Calculated properties

amorphous SiO2, Os on Si's site, mean over sites; HSE (remark: this method missed its lab check; a learned potential made the glass; HSE06 spreads holes too much in silica); vertical transition level (0 → -1) relative to the valence band maximum: 6.02 eV; E_CBM − ε_vert(0→-1): 1.47 eV; vertical transition level (-1 → 0) relative to the valence band maximum: 3.21 eV; E_CBM − ε_vert(-1→0): 4.28 eV; vertical transition level (-2 → -1) relative to the valence band maximum: 5.20 eV; E_CBM − ε_vert(-2→-1): 2.30 eV
amorphous O60In40, La-for-In substitution (LaIn), average over sites; HSE (remark: this method missed its lab check; a learned potential made the glass; often inside a band); vertical transition level (+1 → 0) relative to the valence band maximum: 2.10 eV; E_CBM − ε_vert(+1→0): 0.06 eV
amorphous O66.67Hf16.67Si16.67, Ga-for-Si substitution (GaSi), average over sites; HSE (remark: this method missed its lab check; a learned potential made the glass; only 3 of 6 sites gave a value); vertical transition level (-2 → -1) relative to the valence band maximum: 2.94 eV; E_CBM − ε_vert(-2→-1): 2.95 eV
amorphous O60La40, Au-for-La substitution (AuLa), average over sites; HSE (remark: this method missed its lab check; a learned potential made the glass; only 1 of 5 sites gave a value); vertical transition level (0 → +1) relative to the valence band maximum: -0.16 eV; E_CBM − ε_vert(0→+1): 4.82 eV
amorphous ZrSiO4, Y on Zr's site, mean over sites; HSE (remark: this method missed its lab check; a learned potential made the glass; only 1 of 6 sites gave a value); vertical transition level (-1 → 0) relative to the valence band maximum: 0.12 eV; E_CBM − ε_vert(-1→0): 5.56 eV
amorphous HfAl2O5, interstitial Co, mean over sites; HSE (remark: this method missed its lab check; a learned potential made the glass; often inside a band); vertical transition level (+2 → +3) relative to the valence band maximum: -0.38 eV; E_CBM − ε_vert(+2→+3): 6.21 eV
amorphous O45.45Si36.36N18.18, Mo-for-Si substitution (MoSi), average over sites; HSE (remark: this method missed its lab check in oxides; a learned potential made the glass; HSE06 spreads holes too much in silica; only 3 of 6 sites gave a value; often inside a band); vertical transition level (+1 → +2) relative to the valence band maximum: -1.11 eV; E_CBM − ε_vert(+1→+2): 6.55 eV
amorphous O60Zn20Sn20, C-for-O substitution (CO), average over sites; HSE (remark: this method missed its lab check; a learned potential made the glass; only 2 of 6 sites gave a value); vertical transition level (+1 → +2) relative to the valence band maximum: 1.29 eV; E_CBM − ε_vert(+1→+2): 1.29 eV; vertical transition level (-1 → -2) relative to the valence band maximum: 3.25 eV; E_CBM − ε_vert(-1→-2): -0.75 eV
amorphous SnO2, Sn vacancy, mean over sites; HSE (remark: this method missed its lab check; a learned potential made the glass; only 2 of 6 sites gave a value); vertical transition level (-3 → -2) relative to the valence band maximum: 0.60 eV; E_CBM − ε_vert(-3→-2): 1.78 eV
amorphous ZrO2, C on Zr's site, mean over sites; HSE (remark: this method missed its lab check; a learned potential made the glass; only 3 of 6 sites gave a value); vertical transition level (-1 → 0) relative to the valence band maximum: 2.97 eV; E_CBM − ε_vert(-1→0): 2.26 eV
amorphous O60Y40, Al at an interstitial site (Al_i), average over sites; HSE (remark: this method missed its lab check; a learned potential made the glass); vertical transition level (+2 → +3) relative to the valence band maximum: 2.27 eV; E_CBM − ε_vert(+2→+3): 2.85 eV; vertical transition level (+1 → +2) relative to the valence band maximum: 1.95 eV; E_CBM − ε_vert(+1→+2): 3.20 eV
amorphous O66.67Hf33.33, N-for-O substitution (NO), average over sites; HSE (remark: this method missed its lab check; a learned potential made the glass); vertical transition level (0 → +1) relative to the valence band maximum: 0.06 eV; E_CBM − ε_vert(0→+1): 5.62 eV; vertical transition level (0 → -1) relative to the valence band maximum: 3.23 eV; E_CBM − ε_vert(0→-1): 2.39 eV; vertical transition level (-1 → 0) relative to the valence band maximum: 0.65 eV; E_CBM − ε_vert(-1→0): 4.97 eV
amorphous La2Si2O7, holes trapped by the film itself, mean over sites; HSE (remark: this method missed its lab check; a learned potential made the glass); vertical transition level (+1 → 0) relative to the valence band maximum: 2.90 eV; E_CBM − ε_vert(+1→0): 2.94 eV
amorphous O63.64La18.18Hf18.18, vacancy on the O site (VO), average over sites; HSE (remark: this method missed its lab check; a learned potential made the glass); vertical transition level (+2 → +1) relative to the valence band maximum: 4.93 eV; E_CBM − ε_vert(+2→+1): 0.35 eV; vertical transition level (+1 → +2) relative to the valence band maximum: 2.46 eV; E_CBM − ε_vert(+1→+2): 2.88 eV; vertical transition level (+1 → 0) relative to the valence band maximum: 4.88 eV; E_CBM − ε_vert(+1→0): 0.46 eV
amorphous O60La20Al20, As-for-O substitution (AsO), average over sites; HSE (remark: this method missed its lab check; a learned potential made the glass); vertical transition level (+1 → 0) relative to the valence band maximum: 5.34 eV; E_CBM − ε_vert(+1→0): -0.04 eV; vertical transition level (0 → +1) relative to the valence band maximum: 1.09 eV; E_CBM − ε_vert(0→+1): 4.17 eV; vertical transition level (0 → -1) relative to the valence band maximum: 3.96 eV; E_CBM − ε_vert(0→-1): 1.31 eV
amorphous O-In-Ga-Zn (14.3 at.% In, 14.3 at.% Ga and 14.3 at.% Zn, balance O), C on the Ga site (C_Ga), site-averaged; HSE (remark: this method missed its lab check; a learned potential made the glass; only 2 of 6 sites gave a value); vertical transition level (-1 → 0) relative to the valence band maximum: 0.68 eV; E_CBM − ε_vert(-1→0): 2.06 eV
amorphous GeO2, interstitial N, mean over sites; HSE (remark: this method missed its lab check; a learned potential made the glass; often inside a band); vertical transition level (0 → -1) relative to the valence band maximum: 5.92 eV; E_CBM − ε_vert(0→-1): -0.71 eV
amorphous N57.14Si42.86, Se-for-Si substitution (SeSi), average over sites; HSE (remark: this method missed its lab check in oxides; a learned potential made the glass; only 1 of 6 sites gave a value); vertical transition level (+1 → +2) relative to the valence band maximum: -0.25 eV; E_CBM − ε_vert(+1→+2): 4.44 eV; vertical transition level (0 → +1) relative to the valence band maximum: -0.16 eV; E_CBM − ε_vert(0→+1): 4.64 eV
amorphous O71.43Ta28.57, Cu at an interstitial site (Cu_i), average over sites; HSE (remark: this method missed its lab check; a learned potential made the glass); vertical transition level (+3 → +2) relative to the valence band maximum: 1.89 eV; E_CBM − ε_vert(+3→+2): 2.99 eV; vertical transition level (+2 → +1) relative to the valence band maximum: 3.82 eV; E_CBM − ε_vert(+2→+1): 1.06 eV; vertical transition level (+1 → +2) relative to the valence band maximum: 0.99 eV; E_CBM − ε_vert(+1→+2): 3.89 eV
amorphous O60Al40, Au-for-Al substitution (AuAl), average over sites; HSE (remark: this method missed its lab check; a learned potential made the glass; only 3 of 6 sites gave a value); vertical transition level (+1 → 0) relative to the valence band maximum: 2.33 eV; E_CBM − ε_vert(+1→0): 3.14 eV
amorphous SrTiO3, N on O's site, mean over sites; HSE (remark: this method missed its lab check; a learned potential made the glass); vertical transition level (0 → -1) relative to the valence band maximum: 3.38 eV; E_CBM − ε_vert(0→-1): 1.42 eV; vertical transition level (-1 → 0) relative to the valence band maximum: 0.77 eV; E_CBM − ε_vert(-1→0): 4.03 eV
amorphous O45.45Hf18.18Si18.18N18.18, Br-for-O substitution (BrO), average over sites; HSE (remark: this method missed its lab check in oxides; a learned potential made the glass; only 1 of 6 sites gave a value); vertical transition level (0 → +1) relative to the valence band maximum: 1.91 eV; E_CBM − ε_vert(0→+1): 2.27 eV; vertical transition level (0 → -1) relative to the valence band maximum: 4.29 eV; E_CBM − ε_vert(0→-1): -0.11 eV; vertical transition level (-1 → 0) relative to the valence band maximum: 2.62 eV; E_CBM − ε_vert(-1→0): 1.56 eV
amorphous Sc2O3, Yb on Sc's site, mean over sites; HSE (remark: this method missed its lab check; a learned potential made the glass; often inside a band); vertical transition level (0 → -1) relative to the valence band maximum: 5.54 eV; E_CBM − ε_vert(0→-1): -0.06 eV
amorphous Si40N40O20, Sn-for-Si substitution (SnSi), average over sites; HSE (remark: this method missed its lab check in oxides; a learned potential made the glass); vertical transition level (-1 → 0) relative to the valence band maximum: 1.88 eV; E_CBM − ε_vert(-1→0): 2.80 eV; vertical transition level (-2 → -1) relative to the valence band maximum: 1.87 eV; E_CBM − ε_vert(-2→-1): 2.91 eV
amorphous AlN, Nb on Al's site, mean over sites; HSE (remark: this method missed its lab check in oxides; a learned potential made the glass; only 1 of 6 sites gave a value); vertical transition level (0 → -1) relative to the valence band maximum: 4.38 eV; E_CBM − ε_vert(0→-1): -0.66 eV
amorphous O57.14Al28.57Mg14.29, C at an interstitial site (C_i), average over sites; HSE (remark: this method missed its lab check; a learned potential made the glass; only 1 of 6 sites gave a value); vertical transition level (-2 → -3) relative to the valence band maximum: 5.93 eV; E_CBM − ε_vert(-2→-3): -0.92 eV